Simulation summary

r2SCAN predicts that ScAlSi in Cmcm, No. 63 has a unit-cell parameter a of 3.887 Å, a lattice constant b of 9.688 Å, a lattice constant c of 5.476 Å, a theoretical density of 3.222 g/cm^3 and a mean nearest-neighbour (NN) spacing of 2.640 Å.

r2SCAN gives WPt2 in Immm, No. 71 (-2.25% uniaxial strain along [100]) a unit-cell parameter a of 2.709 Å, a lattice constant b of 4.001 Å, a lattice constant c of 8.307 Å, a theoretical density of 21.17 g/cm^3, a mean nearest-neighbour (NN) spacing of 2.709 Å and a shortest bond length from W to its first coordination sphere of 2.709 Å.

r2SCAN gives PdNiGe in P4/nmm, No. 129 (-1% uniaxial strain along [001]) a unit-cell parameter a of 3.623 Å, a lattice constant c of 6.152 Å, a theoretical density of 9.780 g/cm^3, a mean nearest-neighbour (NN) spacing of 2.382 Å, a shortest bond length from Ni to its first coordination sphere of 2.352 Å and a longest Ni–neighbour distance in the first coordination sphere of 2.562 Å. Experiment gives unstrained PdNiGe (PbFCl type, P4/nmm) a = 3.595, c = 6.272 Å (X-ray diffraction) and a density of 9.74 g/cm³ (X-ray density, X-ray diffraction).

r²SCAN+rVV10 predicts that V3S2 in I4/mmm, No. 139 has a unit-cell parameter a of 3.083 Å, a lattice constant c of 15.36 Å, a theoretical density of 4.936 g/cm^3 and a mean nearest-neighbour (NN) spacing of 2.400 Å.

r2SCAN gives ScCoIr2B2 in Cccm, No. 66 (-2% biaxial strain in the (010) plane) a unit-cell parameter a of 5.080 Å, a lattice constant b of 9.403 Å, a lattice constant c of 5.894 Å, a theoretical density of 12.03 g/cm^3, a mean nearest-neighbour (NN) spacing of 2.242 Å and a shortest bond length from Sc to its first coordination sphere of 2.937 Å.

r2SCAN predicts that AgIn2NiBiSb in C2, No. 5 (at 8 GPa) has a unit-cell parameter a of 5.473 Å, a lattice constant b of 9.557 Å, a lattice constant c of 5.317 Å, a theoretical density of 10.01 g/cm^3, a mean nearest-neighbour (NN) spacing of 2.789 Å and a shortest bond length from In to its first coordination sphere of 2.828 Å.

r2SCAN predicts that Co3Ir in P-6m2 has a unit-cell parameter a of 2.603 Å, a theoretical density of 12.84 g/cm^3, a mean nearest-neighbour (NN) spacing of 2.490 Å and a mean Ir–neighbor distance (12 nearest neighbors) of 2.604 Å.

r2SCAN gives ordered In0.5Al0.5N in P3m1, No. 156 (-1.6% uniaxial strain along [1-100]) a unit-cell parameter a of 3.274 Å, a lattice constant c of 5.472 Å, a theoretical density of 5.492 g/cm^3, a mean nearest-neighbour (NN) spacing of 1.944 Å, a shortest bond length from Al to its first coordination sphere of 1.857 Å and a longest Al–neighbour distance in the first coordination sphere of 1.985 Å.

HSE06 gives Cd3Zn3S2Se4 in P3m1 a unit-cell parameter a of 4.113 Å, a lattice constant c of 20.38 Å, a theoretical density of 5.081 g/cm^3, a mean nearest-neighbour (NN) spacing of 2.481 Å, a shortest bond length from Cd to its first coordination sphere of 2.533 Å and a longest Cd–neighbour distance in the first coordination sphere of 2.656 Å.

r²SCAN+D3(BJ) gives Al2S3 in C2/m, No. 12 (-3% biaxial strain in the (001) plane) a unit-cell parameter a of 12.94 Å, a lattice constant b of 3.568 Å, a lattice constant c of 9.317 Å, a theoretical density of 2.340 g/cm^3, a mean nearest-neighbour (NN) spacing of 2.195 Å and a shortest bond length from S to its first coordination sphere of 2.156 Å. In the lab, unstrained Al2S3 (wurtzite) shows a density of 2550 kg/m³.

HSE06 predicts that ordered In0.6Al0.4P0.6As0.4 in Imm2, No. 44 (-2% biaxial strain in the (001) plane) has a unit-cell parameter a of 4.016 Å, a lattice constant b of 4.026 Å, a lattice constant c of 29.69 Å, a theoretical density of 4.436 g/cm^3, a mean nearest-neighbour (NN) spacing of 2.475 Å and a shortest bond length from P to its first coordination sphere of 2.391 Å.

r2SCAN predicts that ScHfIrRh in F-43m has a unit-cell parameter a of 6.475 Å, a theoretical density of 12.69 g/cm^3 and a mean nearest-neighbour (NN) spacing of 2.804 Å.

r2SCAN predicts that TiAl3-type NbGa3 (-0.8% uniaxial strain along [001]) has a unit-cell parameter a of 3.796 Å, a lattice constant c of 8.651 Å, a theoretical density of 8.048 g/cm^3, a mean nearest-neighbour (NN) spacing of 2.684 Å, a shortest bond length from Ga to its first coordination sphere of 2.684 Å and a longest Ga–neighbour distance in the first coordination sphere of 2.877 Å. Experimentally, unstrained NbGa3 (D022, I4/mmm) has a = 3.79, c = 8.731 Å.

r2SCAN predicts that YSc2InN4 in I-4m2 has a unit-cell parameter a of 4.662 Å, a lattice constant c of 9.294 Å, a theoretical density of 5.749 g/cm^3, a mean nearest-neighbour (NN) spacing of 2.258 Å, a shortest bond length from Y to its first coordination sphere of 2.333 Å and a longest Y–neighbour distance in the first coordination sphere of 2.403 Å.

r2SCAN predicts that orthorhombic V2O5 in Pmmn, No. 59 (+1.5% biaxial strain in the (100) plane) has a unit-cell parameter a of 3.508 Å, a lattice constant b of 11.69 Å, a lattice constant c of 4.442 Å, a theoretical density of 3.315 g/cm^3, a mean nearest-neighbour (NN) spacing of 1.686 Å and a shortest bond length from O to its first coordination sphere of 1.573 Å. When V2O5 (Pmmn) is measured, a = 11.51, c = 4.37 Å (single crystal, on the paper's own axes). When unstrained V2O5 (orthorhombic, Pmmn) is measured, the density is 3.35 g/cm³ (theoretical density).

r2SCAN predicts that GaAl2P2Sb in I-4m2, No. 119 has a unit-cell parameter a of 4.025 Å, a lattice constant c of 17.15 Å, a theoretical density of 3.675 g/cm^3, a mean nearest-neighbour (NN) spacing of 2.436 Å, a shortest bond length from Ga to its first coordination sphere of 2.409 Å and a longest Ga–neighbour distance in the first coordination sphere of 2.409 Å.